Computed values

At the r²SCAN level, Si: silicon with 3 B and 1 Ga added, and 3 Si removed, in charge state −1, structure 81f421 shows an energy from the start of 0.06 eV.

At the PBEsol level, HfO2: polar orthorhombic HfO2 with 2 Si and 2 H added, and 2 Hf removed, structure 1712ac shows an energy from the start of -2.15 eV.